{"compound": "Pd3TlH", "space_group": "Pm-3m", "method": "PBEsol, quasi-harmonic to first order", "average linear thermal expansion coefficient at 300 K (PBEsol) [10⁻⁶/K]": 17.1, "linear thermal expansivity α averaged from 300 K to 1000 K using the PBEsol functional [10⁻⁶/K]": 18.7, "average Grüneisen parameter at 300 K (PBEsol)": 2.92, "(∂P/∂T)_V at 300 K from PBEsol [MPa/K]": 8.17}
{"compound": "NbB2", "space_group": "I4_1/amd", "method": "PBEsol, quasi-harmonic to first order", "average linear thermal expansion coefficient at 300 K (PBEsol) [10⁻⁶/K]": 5.8, "linear thermal expansivity α averaged from 300 K to 1000 K using the PBEsol functional [10⁻⁶/K]": 7.6, "average Grüneisen parameter at 300 K (PBEsol)": 1.70, "lab value": "NbB2 (P6/mmm): linear thermal expansion coefficient 8 10⁻⁶/K (300 to 1300 K)"}
{"compound": "PrRhTl4Pb", "space_group": "P4/mmm", "method": "PBEsol, quasi-harmonic to first order", "average linear thermal expansion coefficient at 300 K (PBEsol) [10⁻⁶/K]": 17.0, "linear thermal expansivity α averaged from 300 K to 1000 K using the PBEsol functional [10⁻⁶/K]": 17.3, "average Grüneisen parameter at 300 K (PBEsol)": 2.05, "(∂P/∂T)_V at 300 K from PBEsol [MPa/K]": 3.36}
{"compound": "Y2Hg3Pb3", "space_group": "Pmmm", "method": "PBEsol, quasi-harmonic to first order", "average linear thermal expansion coefficient at 300 K (PBEsol) [10⁻⁶/K]": 20.4, "average Grüneisen parameter at 300 K (PBEsol)": 2.34, "(∂P/∂T)_V at 300 K from PBEsol [MPa/K]": 3.88}
{"compound": "Ti2NbAl", "space_group": "Fm-3m", "method": "PBEsol, quasi-harmonic to first order", "average linear thermal expansion coefficient at 300 K (PBEsol) [10⁻⁶/K]": 8.1, "linear thermal expansivity α averaged from 300 K to 1000 K using the PBEsol functional [10⁻⁶/K]": 8.8, "average Grüneisen parameter at 300 K (PBEsol)": 1.39}
{"compound": "SrCdBiH", "space_group": "P-3m1", "method": "PBEsol, quasi-harmonic to first order", "average linear thermal expansion coefficient at 300 K (PBEsol) [10⁻⁶/K]": 21.0, "average Grüneisen parameter at 300 K (PBEsol)": 1.54, "(∂P/∂T)_V at 300 K from PBEsol [MPa/K]": 2.18}
{"compound": "KLaO2", "space_group": "Fd-3m", "method": "PBEsol, quasi-harmonic to first order", "average linear thermal expansion coefficient at 300 K (PBEsol) [10⁻⁶/K]": 13.7, "linear thermal expansivity α averaged from 300 K to 1000 K using the PBEsol functional [10⁻⁶/K]": 14.5, "average Grüneisen parameter at 300 K (PBEsol)": 1.54, "(∂P/∂T)_V at 300 K from PBEsol [MPa/K]": 3.17}
{"compound": "Mg2Pd5ZnB2", "space_group": "P4/mbm", "method": "PBEsol, quasi-harmonic to first order", "average linear thermal expansion coefficient at 300 K (PBEsol) [10⁻⁶/K]": 12.6, "linear thermal expansivity α averaged from 300 K to 1000 K using the PBEsol functional [10⁻⁶/K]": 13.5, "average Grüneisen parameter at 300 K (PBEsol)": 2.03, "(∂P/∂T)_V at 300 K from PBEsol [MPa/K]": 5.75}
{"compound": "PrPd2Hg4Tl3", "space_group": "I-4m2", "method": "PBEsol, quasi-harmonic to first order", "average linear thermal expansion coefficient at 300 K (PBEsol) [10⁻⁶/K]": 18.7, "average Grüneisen parameter at 300 K (PBEsol)": 2.19, "(∂P/∂T)_V at 300 K from PBEsol [MPa/K]": 3.83}
{"compound": "La3Si2As2", "space_group": "R-3m", "method": "PBEsol, quasi-harmonic to first order", "average linear thermal expansion coefficient at 300 K (PBEsol) [10⁻⁶/K]": 10.8, "linear thermal expansivity α averaged from 300 K to 1000 K using the PBEsol functional [10⁻⁶/K]": 11.3, "average Grüneisen parameter at 300 K (PBEsol)": 1.55, "(∂P/∂T)_V at 300 K from PBEsol [MPa/K]": 2.44}
{"compound": "cubic GaAs", "method": "PBEsol, quasi-harmonic to first order", "average linear thermal expansion coefficient at 300 K (PBEsol) [10⁻⁶/K]": 6.3, "linear thermal expansivity α averaged from 300 K to 1000 K using the PBEsol functional [10⁻⁶/K]": 6.8, "average Grüneisen parameter at 300 K (PBEsol)": 0.76, "(∂P/∂T)_V at 300 K from PBEsol [MPa/K]": 1.29, "lab value": "linear thermal expansion coefficient 6 10⁻⁶/K (approximate), Grüneisen parameter 0.75 (high-temperature value, thermal expansion)"}
{"compound": "delta′-LiAl3", "space_group": "Pm-3m", "method": "PBEsol, quasi-harmonic to first order", "average linear thermal expansion coefficient at 300 K (PBEsol) [10⁻⁶/K]": 18.9, "average Grüneisen parameter at 300 K (PBEsol)": 1.58, "(∂P/∂T)_V at 300 K from PBEsol [MPa/K]": 3.64}